Calculated properties

* tetragonal BaSrTiO4 (barium strontium titanium oxide) [I4mm]: r2SCAN shifted to the HSE06 gap lowest photon energy with direct absorption coefficient α_dir ≥ 1 μm⁻¹ 4.39 eV, calculated blueshift of the absorption onset from the bandgap 0.95 eV, lowest photon energy with direct absorption coefficient α_dir ≥ 10 μm⁻¹ 4.54 eV, direct optical absorption coefficient α at λ = 589 nm 0.00 per μm, theoretical maximum power conversion efficiency of a 0.5 μm thick solar cell from direct absorption 0.4 %
* orthorhombic SrFeF5 (strontium iron fluoride) [Immm]: r2SCAN+U shifted to the HSE06 gap lowest photon energy with direct absorption coefficient α_dir ≥ 1 μm⁻¹ 5.83 eV, calculated blueshift of the absorption onset from the bandgap 0.83 eV, lowest photon energy with direct absorption coefficient α_dir ≥ 10 μm⁻¹ 6.27 eV, direct optical absorption coefficient α at λ = 589 nm 0.00 per μm, theoretical maximum power conversion efficiency of a 0.5 μm thick solar cell from direct absorption 0.0 %
* rhombohedral SrMg(SO4)2 [R-3]: r2SCAN shifted to the HSE06 gap lowest photon energy with direct absorption coefficient α_dir ≥ 1 μm⁻¹ 8.98 eV, calculated blueshift of the absorption onset from the bandgap 0.76 eV, lowest photon energy with direct absorption coefficient α_dir ≥ 10 μm⁻¹ 9.10 eV, direct optical absorption coefficient α at λ = 589 nm 0.00 per μm, theoretical maximum power conversion efficiency of a 0.5 μm thick solar cell from direct absorption 0.0 %
* tetragonal RbLi2PbF5 (rubidium lithium lead fluoride) [P4/mmm]: r2SCAN shifted to the HSE06 gap lowest photon energy with direct absorption coefficient α_dir ≥ 1 μm⁻¹ 5.99 eV, calculated blueshift of the absorption onset from the bandgap 0.01 eV, lowest photon energy with direct absorption coefficient α_dir ≥ 10 μm⁻¹ 6.01 eV, direct optical absorption coefficient α at λ = 589 nm 0.00 per μm, theoretical maximum power conversion efficiency of a 0.5 μm thick solar cell from direct absorption 0.0 %
* Na2H2Te [C2/c]: r2SCAN shifted to the HSE06 gap lowest photon energy with direct absorption coefficient α_dir ≥ 1 μm⁻¹ 3.86 eV, calculated blueshift of the absorption onset from the bandgap 0.17 eV, lowest photon energy with direct absorption coefficient α_dir ≥ 10 μm⁻¹ 3.97 eV, direct optical absorption coefficient α at λ = 589 nm 0.00 per μm, theoretical maximum power conversion efficiency of a 0.5 μm thick solar cell from direct absorption 0.2 %
* orthorhombic LiSb2F7 [Pnma]: r2SCAN+rVV10 shifted to the HSE06 gap lowest photon energy with direct absorption coefficient α_dir ≥ 1 μm⁻¹ 5.98 eV, calculated blueshift of the absorption onset from the bandgap 0.05 eV, lowest photon energy with direct absorption coefficient α_dir ≥ 10 μm⁻¹ 6.26 eV, direct optical absorption coefficient α at λ = 589 nm 0.00 per μm, theoretical maximum power conversion efficiency of a 0.5 μm thick solar cell from direct absorption 0.0 %
* trigonal FrAg3S2 (francium silver sulfide) [P-3m1]: r2SCAN+rVV10 shifted to the HSE06 gap lowest photon energy with direct absorption coefficient α_dir ≥ 1 μm⁻¹ 3.26 eV, calculated blueshift of the absorption onset from the bandgap 0.35 eV, lowest photon energy with direct absorption coefficient α_dir ≥ 10 μm⁻¹ 3.51 eV, direct optical absorption coefficient α at λ = 589 nm 0.00 per μm, theoretical maximum power conversion efficiency of a 0.5 μm thick solar cell from direct absorption 2.2 %
* orthorhombic RbSeH·H2O [Cmc21]: r2SCAN+rVV10 shifted to the HSE06 gap lowest photon energy with direct absorption coefficient α_dir ≥ 1 μm⁻¹ 4.64 eV, calculated blueshift of the absorption onset from the bandgap 0.54 eV, lowest photon energy with direct absorption coefficient α_dir ≥ 10 μm⁻¹ 5.47 eV, direct optical absorption coefficient α at λ = 589 nm 0.00 per μm, theoretical maximum power conversion efficiency of a 0.5 μm thick solar cell from direct absorption 0.0 %
* monoclinic Cs3La2BiSe6 (cesium lanthanum bismuth selenide) [C2/m]: r2SCAN+rVV10 shifted to the HSE06 gap lowest photon energy with direct absorption coefficient α_dir ≥ 1 μm⁻¹ 3.36 eV, calculated blueshift of the absorption onset from the bandgap 0.26 eV, lowest photon energy with direct absorption coefficient α_dir ≥ 10 μm⁻¹ 3.50 eV, direct optical absorption coefficient α at λ = 589 nm 0.00 per μm, theoretical maximum power conversion efficiency of a 0.5 μm thick solar cell from direct absorption 1.8 %
* brannerite-type magnesium metavanadate: r2SCAN+rVV10 shifted to the HSE06 gap lowest photon energy with direct absorption coefficient α_dir ≥ 1 μm⁻¹ 4.44 eV, calculated blueshift of the absorption onset from the bandgap 0.26 eV, lowest photon energy with direct absorption coefficient α_dir ≥ 10 μm⁻¹ 4.45 eV, direct optical absorption coefficient α at λ = 589 nm 0.00 per μm, theoretical maximum power conversion efficiency of a 0.5 μm thick solar cell from direct absorption 0.0 %
* hedyphane (Ca2Pb3(AsO4)3Cl): r2SCAN shifted to the HSE06 gap+SOC lowest photon energy with direct absorption coefficient α_dir ≥ 1 μm⁻¹ 4.42 eV, calculated blueshift of the absorption onset from the bandgap 0.13 eV, lowest photon energy with direct absorption coefficient α_dir ≥ 10 μm⁻¹ 4.75 eV, direct optical absorption coefficient α at λ = 589 nm 0.00 per μm, theoretical maximum power conversion efficiency of a 0.5 μm thick solar cell from direct absorption 0.0 %
* rhombohedral manganese fluosilicate [R-3]: r2SCAN+U shifted to the HSE06 gap lowest photon energy with direct absorption coefficient α_dir ≥ 1 μm⁻¹ 7.38 eV, calculated blueshift of the absorption onset from the bandgap 0.46 eV, lowest photon energy with direct absorption coefficient α_dir ≥ 10 μm⁻¹ 9.83 eV, direct optical absorption coefficient α at λ = 589 nm 0.00 per μm, theoretical maximum power conversion efficiency of a 0.5 μm thick solar cell from direct absorption 0.0 %
* clinokurchatovite CaMgB2O5: r2SCAN shifted to the HSE06 gap lowest photon energy with direct absorption coefficient α_dir ≥ 1 μm⁻¹ 7.88 eV, calculated blueshift of the absorption onset from the bandgap 0.52 eV, lowest photon energy with direct absorption coefficient α_dir ≥ 10 μm⁻¹ 8.49 eV, direct optical absorption coefficient α at λ = 589 nm 0.00 per μm, theoretical maximum power conversion efficiency of a 0.5 μm thick solar cell from direct absorption 0.0 %
* trigonal NaCdCrCl6 (sodium cadmium chromium chloride) [P-31c]: r2SCAN+U+rVV10 shifted to the HSE06 gap lowest photon energy with direct absorption coefficient α_dir ≥ 1 μm⁻¹ 4.21 eV, calculated blueshift of the absorption onset from the bandgap 0.12 eV, lowest photon energy with direct absorption coefficient α_dir ≥ 10 μm⁻¹ 4.81 eV, direct optical absorption coefficient α at λ = 589 nm 0.00 per μm, theoretical maximum power conversion efficiency of a 0.5 μm thick solar cell from direct absorption 0.0 %
* GaAsO3 [Cm]: r2SCAN shifted to the HSE06 gap lowest photon energy with direct absorption coefficient α_dir ≥ 1 μm⁻¹ 5.54 eV, calculated blueshift of the absorption onset from the bandgap 1.16 eV, lowest photon energy with direct absorption coefficient α_dir ≥ 10 μm⁻¹ 6.27 eV, direct optical absorption coefficient α at λ = 589 nm 0.00 per μm, theoretical maximum power conversion efficiency of a 0.5 μm thick solar cell from direct absorption 0.0 %
* monoclinic RbCeTiS4 (rubidium cerium titanium sulfide) [P21/m]: r2SCAN+rVV10 shifted to the HSE06 gap lowest photon energy with direct absorption coefficient α_dir ≥ 1 μm⁻¹ 3.13 eV, calculated blueshift of the absorption onset from the bandgap 0.01 eV, lowest photon energy with direct absorption coefficient α_dir ≥ 10 μm⁻¹ 4.86 eV, direct optical absorption coefficient α at λ = 589 nm 0.00 per μm, theoretical maximum power conversion efficiency of a 0.5 μm thick solar cell from direct absorption 2.1 %
* tetragonal Gd2MoO6 (gadolinium molybdenum oxide) [I41/acd]: r2SCAN shifted to the HSE06 gap lowest photon energy with direct absorption coefficient α_dir ≥ 1 μm⁻¹ 3.90 eV, calculated blueshift of the absorption onset from the bandgap 0.16 eV, lowest photon energy with direct absorption coefficient α_dir ≥ 10 μm⁻¹ 4.72 eV, direct optical absorption coefficient α at λ = 589 nm 0.00 per μm, theoretical maximum power conversion efficiency of a 0.5 μm thick solar cell from direct absorption 0.1 %
* NH4F [P63mc]: r2SCAN+rVV10 shifted to the HSE06 gap lowest photon energy with direct absorption coefficient α_dir ≥ 1 μm⁻¹ 8.31 eV, calculated blueshift of the absorption onset from the bandgap 0.47 eV, lowest photon energy with direct absorption coefficient α_dir ≥ 10 μm⁻¹ 8.63 eV, direct optical absorption coefficient α at λ = 589 nm 0.00 per μm, theoretical maximum power conversion efficiency of a 0.5 μm thick solar cell from direct absorption 0.0 %
* Ra2BrCl3 [P-4m2]: r2SCAN+rVV10 shifted to the HSE06 gap lowest photon energy with direct absorption coefficient α_dir ≥ 1 μm⁻¹ 6.13 eV, calculated blueshift of the absorption onset from the bandgap 0.11 eV, lowest photon energy with direct absorption coefficient α_dir ≥ 10 μm⁻¹ 6.94 eV, direct optical absorption coefficient α at λ = 589 nm 0.00 per μm, theoretical maximum power conversion efficiency of a 0.5 μm thick solar cell from direct absorption 0.0 %
* triclinic NaMg3AlMo5O20 [P-1]: r2SCAN shifted to the HSE06 gap lowest photon energy with direct absorption coefficient α_dir ≥ 1 μm⁻¹ 5.33 eV, calculated blueshift of the absorption onset from the bandgap 0.15 eV, lowest photon energy with direct absorption coefficient α_dir ≥ 10 μm⁻¹ 5.56 eV, direct optical absorption coefficient α at λ = 589 nm 0.00 per μm, theoretical maximum power conversion efficiency of a 0.5 μm thick solar cell from direct absorption 0.0 %
* trigonal FeCmTeO6 [P-31c]: r2SCAN+U shifted to the HSE06 gap lowest photon energy with direct absorption coefficient α_dir ≥ 1 μm⁻¹ 3.88 eV, calculated blueshift of the absorption onset from the bandgap 0.30 eV, lowest photon energy with direct absorption coefficient α_dir ≥ 10 μm⁻¹ 4.13 eV, direct optical absorption coefficient α at λ = 589 nm 0.00 per μm, theoretical maximum power conversion efficiency of a 0.5 μm thick solar cell from direct absorption 0.2 %
* tetragonal NaErWMoO8 [I-4]: r2SCAN shifted to the HSE06 gap (remark: 4f levels left out) lowest photon energy with direct absorption coefficient α_dir ≥ 1 μm⁻¹ 4.80 eV, calculated blueshift of the absorption onset from the bandgap 0.07 eV, lowest photon energy with direct absorption coefficient α_dir ≥ 10 μm⁻¹ 5.17 eV, direct optical absorption coefficient α at λ = 589 nm 0.00 per μm, theoretical maximum power conversion efficiency of a 0.5 μm thick solar cell from direct absorption 0.0 %
* monoclinic BiTeO4F [C2/m]: r2SCAN shifted to the HSE06 gap lowest photon energy with direct absorption coefficient α_dir ≥ 1 μm⁻¹ 3.64 eV, calculated blueshift of the absorption onset from the bandgap 0.02 eV, lowest photon energy with direct absorption coefficient α_dir ≥ 10 μm⁻¹ 3.96 eV, direct optical absorption coefficient α at λ = 589 nm 0.00 per μm, theoretical maximum power conversion efficiency of a 0.5 μm thick solar cell from direct absorption 0.7 %
* monoclinic strontium zirconium oxide [C2/m]: r2SCAN shifted to the HSE06 gap lowest photon energy with direct absorption coefficient α_dir ≥ 1 μm⁻¹ 5.66 eV, calculated blueshift of the absorption onset from the bandgap 0.36 eV, lowest photon energy with direct absorption coefficient α_dir ≥ 10 μm⁻¹ 6.15 eV, direct optical absorption coefficient α at λ = 589 nm 0.00 per μm, theoretical maximum power conversion efficiency of a 0.5 μm thick solar cell from direct absorption 0.0 %